Computed values

crystal  space group  functional  result
MgTe  F-43m  the study of doping limits (r2SCAN, against HSE06's band edges)  E_CBM − E_pin for n-type doping -0.12 eV; p-type dopability limit above the valence band edge 0.26 eV; higher of the two doping limits, each measured into the gap from its band edge 0.26 eV
yttrium pentaphosphide  P21/m  the study of doping limits (r2SCAN, against HSE06's band edges)  E_CBM − E_pin for n-type doping -1.158 eV
Cu2 Sn1 Te4 Tl2  Fmm2  the study of doping limits (r2SCAN, against HSE06's band edges)  E_CBM − E_pin for n-type doping 0.22 eV; p-type dopability limit above the valence band edge 0.37 eV
Ag1 Cu2 P1 Se4  I-42m  the study of doping limits (r2SCAN, against HSE06's band edges)  E_CBM − E_pin for n-type doping 0.81 eV; p-type dopability limit above the valence band edge -0.75 eV
Cs1 La1 Te3 Zn1  Cmcm  the study of doping limits (r2SCAN, against HSE06's band edges)  E_CBM − E_pin for n-type doping 0.36 eV; p-type dopability limit above the valence band edge 0.01 eV; higher of the two doping limits, each measured into the gap from its band edge 0.36 eV
Ga1 In1 O5 Sn1  P2/m  the study of doping limits (r2SCAN+rVV10, against HSE06's band edges)  E_CBM − E_pin for n-type doping -0.18 eV; p-type dopability limit above the valence band edge 2.35 eV; lower of the n-type and p-type doping limits -0.18 eV
Al1 Ga2 P3  I-4m2  the study of doping limits (r2SCAN, against HSE06's band edges)  E_CBM − E_pin for n-type doping -0.32 eV; p-type dopability limit above the valence band edge -0.33 eV
Mg1 Te5 Zn4  P3m1  the study of doping limits (r2SCAN, against HSE06's band edges)  E_CBM − E_pin for n-type doping 0.29 eV
Ga4 Sb2 Sn1 Te1  I-42m  the study of doping limits (r2SCAN, against HSE06's band edges)  E_CBM − E_pin for n-type doping 0.36 eV; p-type dopability limit above the valence band edge 0.10 eV
Al1 Na3 Te3  P21/c  the study of doping limits (r2SCAN, against HSE06's band edges)  E_CBM − E_pin for n-type doping 0.75 eV
Ge4 S1 Se3  Pmn21  the study of doping limits (r2SCAN, against HSE06's band edges)  E_CBM − E_pin for n-type doping 0.933 eV; p-type dopability limit above the valence band edge -0.23 eV
Cl1 F3 Ge1  Cmc21  the study of doping limits (r2SCAN+rVV10, against HSE06's band edges)  E_CBM − E_pin for n-type doping 1.20 eV
Cu2B2TeS3  C2  the study of doping limits (r2SCAN, against HSE06's band edges)  E_CBM − E_pin for n-type doping 1.50 eV; p-type dopability limit above the valence band edge -0.49 eV
gamma-diindium triselenide  P61  the study of doping limits (r2SCAN, against HSE06's band edges)  E_CBM − E_pin for n-type doping -0.31 eV; p-type dopability limit above the valence band edge 0.60 eV; lower of the n-type and p-type doping limits -0.31 eV
double perovskite barium indium tantalate  -  the study of doping limits (r2SCAN, against HSE06's band edges)  E_CBM − E_pin for n-type doping 1.80 eV; p-type dopability limit above the valence band edge 1.15 eV; lower of the n-type and p-type doping limits 1.15 eV
lithium antimonate  Pnna  the study of doping limits (r2SCAN, against HSE06's band edges)  E_CBM − E_pin for n-type doping -0.20 eV; p-type dopability limit above the valence band edge 1.66 eV